Computed values

Within r2SCAN+U, BaCo2(P2O7)2 [P-1] is found to have a Bader partial charge averaged over Ba sites of 1.72 e, a Bader partial charge averaged over Co sites of 1.90 e, a Bader partial charge averaged over P sites of 3.88 e and a Bader partial charge averaged over O sites of -1.50 e. Within r2SCAN+U+rVV10, FeRu2(CO)6Cl6·3H2O [P-1] is found to have a shortest H–O bond length of 0.97 Å, a shortest C–O bond length of 1.13 Å, a shortest Ru–C bond length of 1.87 Å, a shortest Fe–O bond length of 2.06 Å, a shortest H–Cl bond length of 2.15 Å and a shortest Ru–Cl bond length of 2.42 Å. Y2Ni2O7 [Fd-3m] was studied in r2SCAN+U, where its elastic stiffness C11 equals 343 GPa, its elastic stiffness C12 equals 138 GPa and its elastic stiffness C44 equals 128 GPa. Within r2SCAN, Sc2Rh3Si5 [C2/c] is found to have an imaginary part of the interband dielectric function at 0.5 eV of 54, an imaginary part of the interband dielectric function at 0.75 eV of 34, an imaginary part of the interband dielectric function at 1 eV of 27, an imaginary part of the interband dielectric function at 1.25 eV of 23, an imaginary part of the interband dielectric function at 1.5 eV of 21 and an imaginary part of the interband dielectric function at 2 eV of 18. C12H12IN3O [P-1] was studied in r2SCAN+rVV10, where its shortest H–N bond length equals 1.01 Å, its shortest C–H bond length equals 1.08 Å, its shortest C–O bond length equals 1.22 Å, its shortest C–N bond length equals 1.33 Å, its distance between nearest carbon atoms equals 1.36 Å and its shortest C–I bond length equals 2.06 Å. Mg2Au3Sn [P4/mmm] was studied in r2SCAN, where its unscreened Drude plasma frequency ħω_p equals 6.27 eV, its lowest principal unscreened plasma frequency equals 5.35 eV, its ħω of the lowest plasmon equals 10.71 eV, its LSPR quality factor −ε′/ε″ (λ = 633 nm) equals 1.4, its total solar absorptance of an opaque surface equals 21 % and its T_vis of a 10 nm film equals 18 %. Sr2IrNbO6 [P21/m] was studied in r2SCAN, where its average Bader volume of Sr equals 15.8 Å³, its average Bader volume of Ir equals 13.0 Å³, its average Bader volume of Nb equals 8.8 Å³ and its average Bader volume of O equals 12.2 Å³. Within HSE06, LaY2NpO8 [P2/m] is found to have a calculated electronic band gap of 1.37 eV.